Calculated properties

Within DFT-PBEsol, tetragonal Sr2Zn4InAl3 (P-4m2) is found to have a mean density of states in a window of roughly ±0.4 eV centred on E_F of 0.378 states/eV per atom.
Within r2SCAN+SOC, the (0 1 0) orthorhombic CdSiN2 surface (Pna21) (16.7 Å film) is found to have an EA of 3.85 eV.